DFT results

Formula, Space group, Method, Remark, Result
Sr4Zr3O10, Pbca, DFT-r2SCAN, -, bulk modulus 144 GPa
CaAuBi2, I4/mmm, r2SCAN+rVV10, -, states at the Fermi level per eV per atom of its element (Ca 3d) 0.29; states at the Fermi level per eV per atom of its element (Au 5d) 0.12; states at the Fermi level per eV per atom of its element (Bi 6s) 0.030; states at the Fermi level per eV per atom of its element (Bi 6p) 0.62
IrCu2Al4, Cmmm, DFT-r2SCAN, -, elastic constant (C11) 242 GPa; elastic constant (C12) 105 GPa; elastic constant (C13) 100 GPa; elastic constant (C22) 309 GPa; elastic constant (C23) 75.5 GPa; elastic constant (C33) 242 GPa
CaMg4, I4/m, DFT-r2SCAN, -, calculated band gap 0.00 eV
K2TiI2Cl4, I4/mmm, r2SCAN+rVV10, -, field gradient Vzz (K) 0.83 ×10²¹ V/m²; field gradient's asymmetry (K) 0.00; quadrupole coupling size (K) 1.21 MHz; highest NQR line (K) 0.607 MHz; field gradient Vzz (Ti) 4.81 ×10²¹ V/m²; field gradient's asymmetry (Ti) 0.00
KNa2FeO3, Pnma, r2SCAN+U, -, calculated band gap 3.17 eV
Ce2GdRu2, C2/c, DFT-r2SCAN, -, "electrons per atom (filled shells, Gd 4f) 7.0; band centre from the Fermi level (filled shells, Gd 4f) -5.53 eV; electrons per atom (filled shells, Ru 4d) 7.2; band centre from the Fermi level (filled shells, Ru 4d) -2.57 eV"
Eu3SnI8, R-3m, r2SCAN+rVV10, -, mean Bader charge (Eu) 1.46 e; mean Bader charge (Sn) 0.98 e; mean Bader charge (I) -0.67 e
LaPdAl, Pnma, DFT-r2SCAN, -, quadrupole coupling size (Pd) 267 MHz; highest NQR line (Pd) 80.1 MHz; field gradient Vzz (Al) -1.39 ×10²¹ V/m²; field gradient's asymmetry (Al) 0.44; quadrupole coupling size (Al) 4.92 MHz; highest NQR line (Al) 1.43 MHz
Mg2Co2Ge, P4/mbm, DFT-r2SCAN, -, plasma frequency 1.86 eV; rms Fermi velocity 1.59 ×10⁵ m/s; resistivity times mean free path 26.0 ×10⁻¹⁶ Ω m²; lowest plasma frequency 1.28 eV; highest plasma frequency 2.09 eV; resistivity times mean free path along best axis 20.5 ×10⁻¹⁶ Ω m²
K3Tl3PtO8, R-3m, DFT-r2SCAN, -, gap slope with pressure 36.2 meV/GPa; calculated gap slope with log volume -2.79 eV; calculated least direct gap slope with log volume -3.25 eV; hydrostatic bulk modulus 76.9 GPa
LaAsS, I4/mmm, DFT-r2SCAN, -, states at the Fermi level 0.088 per eV per atom
barium hexafluorophosphate (Ba(PF6)2), P1, r2SCAN+rVV10, -, electron mass (at 3° from a) 0.61 m_e; electron mass (at 8° from the normal to the ac plane) 0.72 m_e; electron mass (at 3° from the normal to the ab plane) 0.97 m_e
Cs2Cu3VF12, C2/m, r2SCAN+U, -, nearest neighbours (V–F) 1.84 Å; nearest neighbours (Cu–F) 1.89 Å; nearest neighbours (Cs–F) 3.07 Å
Ca3Zn3Al8, Immm, DFT-r2SCAN, "metallic, and in good metals electrons carry most of the heat", bulk over shear modulus 1.59; longitudinal sound speed 5.91 km/s; transverse sound speed 3.46 km/s; mean sound speed 3.83 km/s; Debye temperature 424 K; minimum lattice thermal conductivity 0.98 W/(m K)
La2ZrFe9, R-3m, DFT-r2SCAN, -, shear modulus 39.2 GPa; Young's modulus 105 GPa; Poisson ratio 0.33; density 7.60 g/cm³; hydrostatic bulk modulus 105 GPa; universal anisotropy index 0.08